Calculated properties

Formula, Symmetry, Case, measured, Method, Result
orthorhombic LuOsB₄, Cmmm, spin-restricted, -, DFT-r2SCAN, modulus of rigidity 194 GPa; E-modulus 464 GPa
rhombohedral YInS₂, R3̄m, -, -, r2SCAN+rVV10, crystal density 4.39 g/cc; energy relative to the most stable decomposition products 65 meV/atom; E_coh 4.91 eV per atom
rhombohedral Fe₅Si₃, R3̄m, -, "Fe5Si3 (Mn5Si3 type, P63/mcm): ordered moment 1.05 μB (for Fe, one of two inequivalent Fe sites); Fe5Si3 (P63/mcm): saturation magnetisation 0.75 T", DFT-r2SCAN, highest magnetic moment on any atom 2.87 Bohr magnetons; saturation magnetisation μ_0M_s 0.00 T; magnitude of the spin polarisation P at the Fermi energy 0.0 %; magnetic energy difference ΔE = E_other − EFM (lowest-energy other order) -21 meV per magnetic atom
cubic MgThF₆, Fm3̄m, -, -, DFT-r2SCAN, crystal density 4.10 g/cc; energy relative to the most stable decomposition products 85 meV/atom; E_coh 5.74 eV per atom
hexagonal CsNbI₃, P6₃/mmc, -, -, DFT-HSE06, V/N 41.2 Å^3/atom
rhombohedral ZnFe₂O₄, R3m, transition: Curie, "ZnFe2O4 (Fd-3m): Curie temperature 60 °C (rapidly quenched, otherwise nonmagnetic)", "r2SCAN+U fit to orders, Monte Carlo", TC (energy-mapping method) 317 K
tetragonal LaPdSnGe₂, P4mm, -, -, DFT-PBEsol, total magnetic moment per atom 0.00 μ_B/atom
monoclinic WI₂Cl₄, C2/m, -, -, HSEsol, computed energy gap 1.11 eV
CsCuFe2S4, Cm, -, -, DFT-r2SCAN, computed minimum direct band gap 1.30 eV
monoclinic NaBa₂PuO₆, P2₁/c, -, -, DFT-r2SCAN, "m*_DOS,h 6.99 mₑ; energy separation to the next band at the valence band maximum 0.12 eV; smallest separation ΔE_min to the next band for near-edge hole states 0.01 eV"
tetragonal LaNi₂Ge₂, I4/mmm, -, -, DFT-r2SCAN, modulus of rigidity 41 GPa
Li4NiSn, P6/mmm, -, -, DFT-r2SCAN, V/N 15.1 Å^3/atom